DFT results

According to LAK, tetragonal Co-Pt-Al compound Co$_{4}$PtAl$_{5}$ in No. 123 has an electronic density of states near the Fermi level (within about 0.2 eV) of 0.261 states/eV per atom.